{"compound": "WZr4C5", "space_group": "R-3m", "method": "DFT (r2SCAN)", "Zr-4d N(EF) per eV per Zr atom": 0.13, "W-5d N(EF) per eV per W atom": 0.93, "C-2p N(EF) per eV per C atom": 0.17}
{"compound": "La8GeSb3Te4", "space_group": "R-3m", "method": "r²SCAN+rVV10", "La-5d N(EF) per eV per La atom": 0.62, "La-4f N(EF) per eV per La atom": 0.097, "Ge-4s N(EF) per eV per Ge atom": 0.001, "Ge-4p N(EF) per eV per Ge atom": 0.11, "Sb-5s N(EF) per eV per Sb atom": 0.002, "Sb-5p N(EF) per eV per Sb atom": 0.082}